When the reaction Mo(CH3C(CH2)(CH3)N)* → Mo* + CH3C(CH2)(CH3)N* on Mo(111) is calculated with rev-vdW-DF2 (remark: this method missed its lab check), the activation barrier from the adsorbed reactant is 0.80 eV.
When the reaction HCN* → CH* + N* on Ir(111) is calculated with optB88-vdW//rev-vdW-DF2 (remark: the same calculation in rev-vdW-DF2 missed its lab check), the activation barrier from the adsorbed reactant is 0.93 eV and the energy of the transition state relative to the gas-phase reactant is -0.34 eV.
When cyclo[CCHCHCH(O)CHCH]* → cyclo[CCCHCH(O)CHCH]* + H* on Ru(10-15) is calculated with optB88-vdW//rev-vdW-DF2 (remark: the same calculation in rev-vdW-DF2 missed its lab check), the activation barrier from the adsorbed reactant is 0.84 eV.
When loss of a C atom from CCHCHCHCCHC* to the Rh(211) surface, leaving CHCCHCHCHC* + C* is calculated with RPBE//rev-vdW-DF2, the activation barrier from the adsorbed reactant is 1.27 eV.
When the reaction Mo(C6H6)* → Mo(cyclo[CCHCHCHCHCH])* + H* on Si-terminated tetragonal MoSi2(112) precovered with 9.7 Si per nm² (1.24 nm² cell) is calculated with RPBE//rev-vdW-DF2 (remark: the surface itself rearranges; the layer rearranges into a lower form than its reference; the layer has a lower arrangement that the search missed; the barrier may be far too high, as the path may not begin at the reactant's lowest pose; counts from the reactant's rearranged layer; the top may be too high, as its layer is in a higher form than the reactant's; the barrier may be too low, as DFT didn't follow the whole path), the activation barrier from the adsorbed reactant is 1.59 eV and the reverse activation barrier from the separately adsorbed products is 1.47 eV.